First-principles data

Formula	Space group	Case	Functional	Remark	⁵⁷Fe Fermi contact coupling [MHz]	Axial component T of the ⁵⁷Fe hyperfine tensor (A∥ = a<sub>iso</sub> + 2T) [MHz]
Si	-	(Fe<sub>i</sub> + Ge<sub>Si</sub>) complex, charge +1, spin 3/2, about Cs symmetry, nucleus: Fe with 9 Si at 2.41 to 2.79 Å and 1 Ge at 2.83 Å, part of the defect and with the most spin	DD-PBE0 on HSE06 geometries	transition-metal guests' couplings missed their lab check; the orbital term is left out, and may be large	-12.9	2.18
m-HfO<sub>2</sub>	-	point defect Fe<sub>Hf</sub>, charge -1, spin 5/2, about C1 symmetry, nucleus: Fe with 6 O at 1.96 to 2.30 Å, part of the defect and with the most spin	r2SCAN on HSE06 geometries	transition-metal guests' couplings missed their lab check; the orbital term is left out, and may be large	-17.0	0.08
anatase TiO<sub>2</sub>	I4<sub>1</sub>/amd	point defect Fe<sub>Ti</sub>, charge -2, spin 2, about D2d symmetry, nucleus: Fe with 6 O at 2.04 to 2.11 Å, part of the defect and with the most spin	DFT-HSE06	transition-metal guests' couplings missed their lab check; the orbital term is left out, and may be large	-22.1	5.15
sapphire (Al<sub>2</sub>O<sub>3</sub>)	-	point defect Fe<sub>Al</sub>, charge 0, spin 5/2, about C3 symmetry, nucleus: Fe with 6 O at 1.92 to 2.07 Å, part of the defect and with the most spin	r2SCAN on HSE06 geometries	transition-metal guests' couplings missed their lab check; the orbital term is left out, and may be large	-16.3	-0.12
4H-SiC	-	point defect Fe<sub>i</sub>, 4H polytype, charge 0, spin 1, about C3v symmetry, nucleus: Fe with 4 C at 1.83 to 2.05 Å and 6 Si at 2.21 to 2.33 Å, part of the defect and with the most spin	PBEsol on HSE06 geometries	transition-metal guests' couplings missed their lab check; the orbital term is left out, and may be large	-10.4	3.77
GaN	-	(V<sub>N</sub> + Fe<sub>Ga</sub>) complex, charge 0, spin 2, about Cs symmetry, nucleus: Fe with 3 N at 1.99 to 2.03 Å, part of the defect and with the most spin	PBEsol on HSE06 geometries	transition-metal guests' couplings missed their lab check; the orbital term is left out, and may be large	-7.88	4.56
HfZrO4	Pc	Fe on Hf's site, polar orthorhombic phase, Hf and Zr in alternate (001) planes, charge +2, spin 2, about C1 symmetry, nucleus: Fe with 6 O at 1.79 to 1.94 Å, part of the defect and with the most spin	DD-PBE0 on HSE06 geometries	transition-metal guests' couplings missed their lab check; a lower, rearranged state exists; the ground state is unsure; the orbital term is left out, and may be large	-11.8	-0.73